{"compound": "Pt4AsP6N", "space_group": "P1", "method": "HSE06", "Pt2P3N–Pt2AsP3 mixing energy (P21 endmembers as reference) [meV per atom]": 46.12}